Calculated properties

## ZnInGaO4 [#160], aluminum-on-zinc substitution, ordered model, charge +1, no free-carrier scattering, 1e20 defects/cm³
r²SCAN + T-matrix and Boltzmann transport results
remark: this method missed its lab check on dopants that give free carriers; the real, disordered material conducts heat much less well
average phonon-defect scattering rate at 0.5 THz due to the mass difference only: 0.0018 ns⁻¹
average phonon-defect scattering rate at 1 THz due to the mass difference only: 0.029 ns⁻¹
average phonon-defect scattering rate at 1.5 THz due to the mass difference only: 0.15 ns⁻¹
average phonon-defect scattering rate at 2 THz due to the mass difference only: 0.55 ns⁻¹
average phonon-defect scattering rate at 3 THz due to the mass difference only: 6.5 ns⁻¹
average phonon-defect scattering rate at 4 THz due to the mass difference only: 18 ns⁻¹

## InMo6Se8 Chevrel phase, r2SCAN structure
r²SCAN + SOC results
ρ₀λ product along a (constant mean free path approximation): 47.0 ×10⁻¹⁶ Ω m²
ρ₀λ product along c (constant mean free path approximation): 42.5 ×10⁻¹⁶ Ω m²
product of bulk resistivity and electron mean free path ρ_0λ (constant λ, conductivity averaged over directions): 45.4 ×10⁻¹⁶ Ω m²

## zinc-blende GaP [F-43m], interstitial H, charge -1, atom: P with 4 Ga at 2.35 to 2.68 Å, 4.4 Å from the defect
DFT-r2SCAN results
net Bader charge on P in the ground state: -0.79 e
change in P Bader charge relative to the perfect crystal: 0.01 e

## splitting of cyclo[CH(SiH3)CHCHCHCH] into cyclo[CH(SiH2)CHCHCHCH] and atomic hydrogen on silicon-terminated MnP-type RhSi(011) (all species adsorbed, axes b < a < c)
harmonic transition-state theory on r²SCAN+rVV10//rev-vdW-DF2 results
remark: the same calculation in rev-vdW-DF2 missed its lab check on barriers; the barrier may be too low, as DFT didn't follow the whole path; it probably has a faster way to split
log10 of the reverse rate constant in s⁻¹ at 300 °C, per site at unit coverages: 2.7
log₁₀ of the surface reaction probability per collision from the gas phase at 300 °C: 0.0